Simulation summary

According to optB88-vdW, tetragonal Rh<sub>2</sub>PdAl [I4/mmm] (constrained to the Rh<sub>2</sub>PdSn lattice) has an average DOS within approximately ±0.2 eV of the Fermi level of 1.411 states/eV per atom and a mean Fermi speed of 2.042 10⁵ m/s.
According to GGA-PBEsol, SrHfIrAl [F-43m] (remark: doubtful) has a total (electronic + ionic) dielectric constant of 46.6.
At the r²SCAN level, trigonal Be<sub>3</sub>Mg<sub>3</sub>S<sub>5</sub>Te [P3m1] shows a formation energy from the elements of -1.22 eV atom⁻¹.
At the r²SCAN level, tetragonal Fe<sub>3</sub>CoSn<sub>8</sub> [P422] shows a length of lattice vector a of 6.524 angstrom, a unit cell dimension c of 5.426 angstrom, a density of 8.455 g cm⁻³ and an average distance from each atom to its closest neighbor of 2.745 angstrom.
According to r²SCAN, LiBiW2O8 [I-4] has an average volume per atom of 12.8 A^3/atom.
According to GGA-PBEsol, CuAl2-type iron digermanide (P = 3 GPa) has an average DOS within approximately ±0.2 eV of the Fermi level of 0.493 states/eV per atom, a spin polarisation near the Fermi level of -28.68 % and a maximum local spin moment of 1.133 μB. Experimentally, FeGe2 (I4/mcm) at ambient pressure has an ordered moment of 1 μB (for Fe, 4.2 K, approximate).
According to BLYP, orthorhombic ScCoIr<sub>2</sub>B<sub>2</sub> [Cccm] ((010) plane strained biaxially by -2%) has an average DOS within approximately ±0.4 eV of the Fermi level of 0.468 states/eV per atom.
According to PET-OMAD-S (machine-learned potential), CdIn2TeSSe2 [#1] has a Voigt–Reuss–Hill shear modulus of 14.94 GPa, an E<sub>VRH</sub> of 38.00 GPa, a highest zone-center phonon frequency of the computed cell of 289.7 1/cm, a ΔE<sub>mix</sub> vs. C2 CdIn<sub>2</sub>S<sub>2</sub>Se<sub>2</sub> and C2 CdIn<sub>2</sub>Te<sub>2</sub>Se<sub>2</sub> of 2.794 meV/atom, an isotropic Poisson ratio (VRH) of 0.272 and a longitudinal sound speed in the polycrystalline material of 2.980 km s⁻¹.
At the GGA-PBEsol level, tetragonal ordered PtCd<sub>0.5</sub>Zn<sub>0.5</sub> [P4/mmm] shows an average DOS within approximately ±0.2 eV of the Fermi level of 0.224 states/eV per atom, a mean Fermi speed of 11.15 10⁵ m/s, an unscreened plasma energy averaged over polarisation directions of 7.111 eV, an ab-plane unscreened plasma frequency of 6.625 eV, a c-axis unscreened plasma energy of 7.995 eV and a ρ × λ (directional average) of 11.15 10⁻¹⁶ Ω m².
According to MACE-MPA-0 (machine-learned potential), trigonal Ti<sub>2</sub>GeO<sub>6</sub> [P-31m] has an elastic modulus C<sub>44</sub> of 118.8 GPa, an isotropic Poisson ratio (VRH) of 0.279, a longitudinal sound speed in the polycrystalline material of 8.597 km s⁻¹, a shear sound speed (polycrystalline) of 4.758 km s⁻¹ and a θ<sub>D</sub> from the mean sound velocity of 729.1 K.
According to mTASK, orthorhombic MnAlF<sub>5</sub> [Immm] ((100) plane strained biaxially by +0.8%) has a magnetization M of 0.71 μ_B/atom.
At the GGA-PBEsol level, rhombohedral Ba<sub>2</sub>ZnAl [R3m] shows a B<sub>0</sub> of 14 GPa.